Computed values

| compound | case | theory | Bader charge of the reacting S atom at the transition state [e] | Bader charge of the reacting Cl atom at the transition state [e] | Bader charge of the reacting H atom at the transition state [e] |
|---|---|---|---|---|---|
| sphalerite-type ZnS(110), clean surface | etch step *Zn + *SH + HCl(g) → *Zn-Cl + H2S(g) (HCl turning SH into H2S; once the site has reacted with 1 HCl), A = 1.22 nm² per surface cell | r2SCAN+rVV10 | -0.30 | -0.56 | 0.30 |